Calculated properties

α-cristobalite SiO<sub>2</sub>(101) with 4.9 Q3 silanols (single Si-OH) per nm², reaction O-Si(nPr)Cl2* + H2O → O-SiCl2(OH)* + C3H8 (co-reactant's ligand exchange; following O-H* + Si(nPr)Cl3 → O-Si(nPr)Cl2* + HCl; the grafted Si is bonded to one O of the surface), surface supercell of 1.63 nm² by r2SCAN+rVV10 (remark: not checked against measurements) -> energy of adsorption before reaction, with negative values for bound states -0.74 eV, E(separated products) − E(separated reactants) -0.98 eV, ΔE<sub>rxn</sub> from the separated reactants to the separated products, at the most favourable site found -1.19 eV, energy of the adsorbed products relative to the separated reactants, before desorption -1.26 eV, energy needed to release the adsorbed product into the gas phase 0.28 eV
otherwise Br-covered Si(001)-2×1, reaction B2H6(g) → BH3* + BH3(g) (dissociative adsorption) at the two atoms of one dimer (bare Si and bare Si), 2.36 nm² cell by HSE06-D3(BJ)//r2SCAN+rVV10 with a ωB97M-V cluster correction (remark: not checked against measurements) -> energy of adsorption before reaction, with negative values for bound states -0.49 eV, E(separated products) − E(separated reactants) -0.19 eV
hydrogen-passivated germanium (110) surface, reaction Si2H6(g) + H* → SiH3* + SiH4(g) (exchange with a surface group; the molecule's Si atom gives one of its own H atoms to the leaving group, and takes the surface's) at a surface Ge atom, surface supercell of 1.36 nm² by ωB97M-V//r2SCAN+rVV10 with a CCSD(T) cluster correction (remark: not checked against measurements) -> energy of adsorption before reaction, with negative values for bound states -0.30 eV, E(separated products) − E(separated reactants) -0.43 eV, energy of the adsorbed products relative to the separated reactants, before desorption -0.62 eV, energy needed to release the adsorbed product into the gas phase 0.20 eV
NH<sub>2</sub>/NH-terminated β-Si<sub>3</sub>N<sub>4</sub>(0001) (6.0 NH<sub>2</sub>/nm², 6.0 NH/nm²), etch step (*N)SnF3 + HCl(g) → *NH + SnClF3(g) (HCl breaking the last Sn-N back bond; once the site has reacted with 2 HF; Sn in place of the reacting Si atom; the site also has a dative bond to *NH; the site also has a dative bond to *NH2), in-plane cell area of 1.50 nm² by HSE06-D3(BJ)//r2SCAN+rVV10 with a ωB97M-V cluster correction (remark: not checked against measurements) -> energy change on adsorption of the intact reactant (negative if bound) -0.50 eV, net energy change from isolated reactants to isolated products 0.87 eV, reaction energy before product desorption (relative to isolated reactants) -1.14 eV, energy required to desorb the volatile reaction product 2.01 eV
H-covered Si(001)-2×1, reaction Si3H8(g) + H* → Si2H5* + SiH4(g) (exchange with a surface group; the molecule's Si atom gives one of its own H atoms to the leaving group, and takes the surface's) at a surface Ge atom next to Si, 2.36 nm² cell by ωB97M-V//r2SCAN+rVV10 (remark: not checked against measurements) -> energy of adsorption before reaction, with negative values for bound states -0.61 eV, E(separated products) − E(separated reactants) -0.62 eV, energy of the adsorbed products relative to the separated reactants, before desorption -0.90 eV, energy needed to release the adsorbed product into the gas phase 0.28 eV
clean (001) facet of m-HfO<sub>2</sub>, etch step CF4(g) → CF3 (on 1 Hf and 1 O) + F (on 2 Hf) (CF4 breaking its C-F bond), cell area 1.06 nm² by r2SCAN+rVV10 (remark: not checked against measurements; the surface is metastable, as it has a lower form) -> energy of adsorption before the reaction step (negative if bound) -0.39 eV, reaction energy referenced to the separated reactants -3.05 eV
bilayer-stepped 4H-SiC(0001):H surface, reaction SiH2Cl2(g) + H* → SiH2Cl* + HCl(g) (exchange with a surface group; the two bonds swap partners) at a surface C atom at a step's edge, surface supercell of 2.62 nm² by RPBE//r2SCAN+rVV10 (remark: not checked against measurements) -> energy of adsorption before reaction, with negative values for bound states 0.17 eV, E(separated products) − E(separated reactants) 1.68 eV, energy of the adsorbed products relative to the separated reactants, before desorption 1.78 eV, energy needed to release the adsorbed product into the gas phase -0.10 eV
HfF4(100), ligand transfer F* + SiCl2(CH3)2 → Cl* + SiFCl(CH3)2, which hands Cl to a top Hf atom (originally bonded to 6 F), 1.52 nm² cell by r2SCAN+rVV10 (remark: not checked against measurements) -> energy of adsorption before the reaction step (negative if bound) -0.96 eV, energy of reaction between the separated reactants and the separated products -0.23 eV, ΔE from separated reactants to adsorbed products, prior to desorption -0.94 eV, energy of the desorbed gaseous product relative to its adsorbed state 0.71 eV
unpassivated NiO(100) surface, etch step CF4(g) → CF3 (on 1 Ni and 1 O) + F (on 1 Ni) (CF4 breaking its C-F bond), cell area 1.38 nm² by HSE06-D3(BJ)//r2SCAN+rVV10 (remark: not checked against measurements; its electronic state is in doubt; no Hubbard U) -> energy of adsorption before the reaction step (negative if bound) -0.20 eV, reaction energy referenced to the separated reactants -0.04 eV
H-passivated Si(001)-(2×1) with one P atom immediately below the reaction site, reaction H(g) + H* → H2(g) (abstraction by a radical) at a surface Si atom, surface supercell of 2.36 nm² by r2SCAN+rVV10 (remark: not checked against measurements) -> energy of adsorption before reaction, with negative values for bound states -0.03 eV, E(separated products) − E(separated reactants) -2.19 eV, energy of the adsorbed products relative to the separated reactants, before desorption -2.23 eV, energy needed to release the adsorbed product into the gas phase 0.04 eV
hydroxylated TiO<sub>2</sub> (anatase) (001), 4.7 terminal OH/nm^2, reaction OH* + CF3COOH → O2CCF3* + H2O (surface group's replacement), surface supercell of 1.28 nm² by HSE06-D3(BJ)//r2SCAN+rVV10 (remark: not checked against measurements) -> energy of adsorption before reaction, with negative values for bound states -0.92 eV, E(separated products) − E(separated reactants) 0.04 eV, ΔE<sub>rxn</sub> from the separated reactants to the separated products, at the most favourable site found -0.10 eV, energy of the adsorbed products relative to the separated reactants, before desorption -0.69 eV, energy needed to release the adsorbed product into the gas phase 0.74 eV
2×1-reconstructed clean Si(001), reaction BH3(g) → BH2* + H* (dissociative adsorption; BH2 goes to the As atom and H to the Si atom) at the two atoms of one dimer (bare Si and bare As), surface supercell of 2.36 nm² by r2SCAN+rVV10 (remark: not checked against measurements; the adsorbed state is at another site) -> energy of adsorption before reaction, with negative values for bound states -2.22 eV
hydroxylated hexagonal La2O3(0001), with 10.0 OH per nm², reaction O-H* + AlMe2(OiPr) → O-AlMe(OiPr)* + CH4 (first ligand exchange), 1.20 nm² cell by ωB97M-V//r2SCAN+rVV10 (remark: not checked against measurements) -> energy of adsorption before reaction, with negative values for bound states -2.95 eV, E(separated products) − E(separated reactants) -3.59 eV, ΔE<sub>rxn</sub> from the separated reactants to the separated products, at the most favourable site found -3.80 eV, energy of the adsorbed products relative to the separated reactants, before desorption -3.84 eV, energy needed to release the adsorbed product into the gas phase 0.25 eV
otherwise H-covered diamond(111), reaction H(g) + Cl* → HCl(g) (abstraction by a radical) at a surface C atom, a neighbouring C bears H, 0.88 nm² cell by r2SCAN+rVV10 (remark: not checked against measurements) -> energy of adsorption before reaction, with negative values for bound states -0.05 eV, E(separated products) − E(separated reactants) -0.87 eV, energy of the adsorbed products relative to the separated reactants, before desorption -1.06 eV, energy needed to release the adsorbed product into the gas phase 0.19 eV
NH<sub>2</sub>/H-terminated AlN(10-10), with one NH<sub>2</sub> per surface Al and one H per surface N, reaction N-AlCl2* + H → N-AlCl* + HCl (ligand's removal by a hydrogen atom; following N-H* + AlCl3 → N-AlCl2* + HCl; the grafted Al is bonded to one N and two NH2 of the surface), surface supercell of 0.93 nm² by ωB97M-V//r2SCAN+rVV10 (remark: not checked against measurements) -> energy of adsorption before reaction, with negative values for bound states 0.03 eV, E(separated products) − E(separated reactants) 1.10 eV, energy of the adsorbed products relative to the separated reactants, before desorption 0.95 eV, energy needed to release the adsorbed product into the gas phase 0.15 eV
hydrogen-covered GaN(0001), reaction H2O(g) + H* → OH* + H2(g) (exchange with a surface group; the molecule's H atom bonds to the surface group's H atom, and the rest of the molecule stays on the surface) at a surface Ga atom, H on 3 of every 4 surface atoms, 1.05 nm² slab cell by ωB97M-V//r2SCAN+rVV10 (remark: not checked against measurements) -> energy of adsorption before reaction, with negative values for bound states -1.40 eV, E(separated products) − E(separated reactants) -0.37 eV, energy of the adsorbed products relative to the separated reactants, before desorption -0.62 eV, energy needed to release the adsorbed product into the gas phase 0.25 eV
adsorbate-free α-MoO<sub>3</sub>(010), ligand transfer O* + BF3 → O-BF2* + F*, which hands F to a top Mo atom (originally bonded to 6 O), cell area 1.29 nm² by r2SCAN+rVV10 (remark: not checked against measurements; the slab may be too thin) -> energy of adsorption before the reaction step (negative if bound) -0.30 eV